{"compound": "amorphous silicon oxycarbide with 9% C and no H (modelled as Si42C10O64)", "system": "one H2O molecule, at one cell's bottleneck, in a ring of 7 Si, 2 C and 5 O atoms, centred 1.54 Å from the nearest atom of the undisturbed glass, closest contact H to O 1.69 Å", "method": "r²SCAN+rVV10", "remark": "the glass is a bond-switching model; for the intact gas, which may also react with the glass", "hopping distance for the barrier crossing [Å]": 3.3, "maximum displacement of any glass atom between the initial and final states of the hop [Å]": 1.0, "activation energy for that single hop out of the shallower well (coarser computational settings) [eV]": 0.43, "E_TS − E(deeper site) for that single hop at coarser settings [eV]": 1.26}
{"compound": "gaseous RuF2Cl⁺", "system": "quintet, cation of: chlorodifluororuthenium", "method": "r²SCAN-D4//ωB97X-D3(BJ)", "remark": "the singlet is spin-contaminated, so the true gap may differ much; a ground state's spin is unsure", "electronic energy difference (singlet minus quintet) [eV]": 0.50}
{"compound": "amorphous In-Ga-Zn oxide (In:Ga:Zn = 4:2:3)", "system": "In atom (bonded to 5 O; 3.77 Å from the defect) at an O vacancy (charge 0; the missing O was bonded to 3 In and 1 Zn; nearest metals In at 1.7 Å, In at 2.1 Å, Zn at 2.4 Å, In at 2.7 Å and Zn at 3.1 Å)", "method": "r2SCAN meta-GGA", "remark": "not checked against measurements; a learned potential made the glass; it may ionize in a larger cell; with the core hole its sign may differ", "In 1s binding energy shift in the initial-state approximation, relative to the In mean in the pristine film [eV]": -0.07, "initial-state In 1s core-level shift (CLS) from the same atom's binding energy in the pristine structure [eV]": 0.15}
{"compound": "N-transfer step from adsorbed NHN to the Ru(0001) surface, NHN* → NH* + N*", "method": "harmonic transition-state theory on r²SCAN+rVV10//rev-vdW-DF2", "remark": "the same calculation in rev-vdW-DF2 missed its lab check on barriers", "log10(k_f/s⁻¹) at 200 °C": 6.9, "log10(k_f/s⁻¹) at 300 °C": 8.0, "log10(k_f/s⁻¹) at 400 °C": 8.8, "lg(k_rev/s⁻¹) at 300 °C, site-normalised, unit coverages": -13.3}
{"compound": "amorphous InZnO_x (In/Zn = 1/1)", "system": "O atom (bonded to 3 In and 1 Zn; 2.50 Å from the defect) at an O vacancy (charge +2; the missing O was bonded to 4 In; nearest metals In at 2.1 Å, In at 2.3 Å, In at 2.6 Å, In at 2.7 Å and Zn at 3.0 Å)", "method": "r2SCAN meta-GGA", "remark": "such values missed their lab check; a learned potential made the glass; includes a lasting rearrangement of the glass", "C_Q(¹⁷O) [MHz]": 2.49, "EFG tensor asymmetry": 0.36}
{"compound": "CsCl-type AlY", "system": "relaxed using the r2SCAN functional", "method": "HSE06 + Boltzmann transport with a constant mean free path", "remark": "the same calculation in r2SCAN missed its lab check", "1/(e·abs(mean R_H)) at 295 K [×10²² cm⁻³]": 1.43, "μ_H/λ at 295 K (mean free path λ in nm) [cm²/Vs]": 1.92}
{"compound": "zinc-blende InSb", "space_group": "F-43m", "system": "interstitial H", "method": "r²SCAN+rVV10", "nearest-neighbour H–Sb distance, charge state +1 [Å]": 1.76}
{"compound": "the gas-phase dissociative ionization e⁻ + CHFClI → CHFCl⁺ + I + 2 e⁻", "method": "ωB97M-V//ωB97X-D3(BJ)", "thermochemical reaction threshold ΔE(0 K) [eV]": 10.34}
{"compound": "magnesium–argon neutral-atom pair in isolation", "system": "lowest-lying state found, rV(r)/(Z_1Z_2) in atomic units", "method": "scalar-relativistic r²SCAN", "remark": "not checked against measurements", "Coulomb screening factor for atoms 0.4 Å apart": 0.136, "Coulomb screening factor for atoms 0.45 Å apart": 0.114, "Coulomb screening factor for atoms 0.5 Å apart": 0.0932, "Coulomb screening factor for atoms 0.6 Å apart": 0.0641, "Coulomb screening factor for atoms 0.7 Å apart": 0.0462, "Coulomb screening factor for atoms 0.8 Å apart": 0.0349}
{"compound": "amorphous GaZnO_x (Ga/Zn = 1/2)", "system": "O atom (bonded to 1 Ga and 3 Zn; 3.18 Å from the defect) at an O vacancy holding one H (charge -1; as H on metal; the missing O was bonded to 4 Zn; nearest metals Zn at 1.6 Å, Zn at 1.8 Å, Zn at 1.9 Å, Zn at 2.1 Å and Zn at 2.9 Å)", "method": "r2SCAN meta-GGA", "remark": "not checked against measurements; a learned potential made the glass; it may ionize in a larger cell; metals trap two of the electrons, and in HSE06 such forms are almost never as stable as charge +1; without the cell's charged background, about 0.2 eV higher per unit of positive charge; with the core hole its sign may differ", "O 1s binding energy shift in the initial-state approximation, relative to the O mean in the pristine film [eV]": -0.42, "initial-state O 1s core-level shift (CLS) from the same atom's binding energy in the pristine structure [eV]": -0.15}
{"compound": "bixbyite indium oxide", "space_group": "Ia-3, cubic", "system": "Ti in an interstitial position, at the chemical-potential limit giving the lowest formation energy, Δμ(Ti) = -3.86 eV (elemental reference)", "method": "r²SCAN with HSE06 band edges", "remark": "a lower state may be missing; an unsure finite-size correction; not checked against measurements", "defect formation energy ΔH_D,q (q = +4, E_F = E_V) [eV]": -6.43, "formation energy with the Fermi level at midgap [eV]": -1.22}
{"compound": "aqueous conversion of [Zn(NH2OH)2(H2O)4]²⁺ (octahedral, singlet, ligand bound by 1 O on N and 1 amine N, protonated at O on N and amine N) to [Zn(NH2OH)2(H2O)4]²⁺ (octahedral, singlet, ligand bound by 1 O on NH and 1 amine N, protonated at O on N and coordinated O on N)", "system": "ligand, in any protonation state: hydroxylamine", "method": "LC-ωPBE-D3(BJ)/SMD//B3LYP-D4 with no outer waters", "remark": "not checked against measurements; a structure keeps a stray imaginary mode", "ΔG° at 25 °C [kJ/mol]": 24.3}
{"compound": "short-circuited W(110)/Hf0.5Zr0.5O2(001)/W(110) capacitor with a polar Pca2_1 film", "system": "8 cation planes thick, ordered alloy, bcc W strained to fit the film, abrupt single-domain model, polarization counted from cubic fluorite, with 1/2 O added for each outermost cation at its top interface, at the top electrode", "method": "RPBE on r²SCAN+rVV10 geometries", "remark": "the same calculation in r2SCAN+rVV10 missed its lab check; includes any change in the interface's bonding", "ΔΦ_B for electrons (P away from electrode − P toward electrode) [eV]": 0.25}
{"compound": "180° domain wall on (110) in polar orthorhombic (Pca21) Hf0.5Zr0.5O2", "system": "with the tetragonal pattern reversed and the polar layers shifted by half a cell, cations ordered in planes that alternate along c", "method": "r2SCAN meta-GGA", "remark": "not checked against measurements", "γ_DW [mJ/m²]": 746, "E_b for whole-wall migration by one step, oxygen staying within its cation tetrahedron [mJ/m²]": 147.1, "change of P across the DW, with O remaining inside its cation tetrahedron [μC/cm2]": 103.7}
{"compound": "gaseous WCl(NH2)", "system": "name: amidochlorotungsten", "method": "ωB97M-V//ωB97X-D3(BJ)", "remark": "a ground state's spin is unsure", "cation energy change on optimisation from the neutral molecule's geometry [eV]": -0.58, "ΔE for anion relaxation from the neutral equilibrium structure [eV]": -0.15}
{"compound": "formation of the neutral complex [Cd(SO4)(H2O)5] from [Cd(H2O)7]²⁺ and SO4²⁻ with release of 2 H2O in aqueous solution", "system": "ligand, in any protonation state: sulfate", "method": "DLPNO-CCSD(T)/CBS//B3LYP-D4 plus ωB97M-V/SMD solvation with no outer waters", "remark": "the same calculation in ωB97M-V/SMD missed its lab check; the method's mean absolute error on like measurements is 9.5 log units", "base-10 logarithm of the binding constant K at 25 °C": 12.1}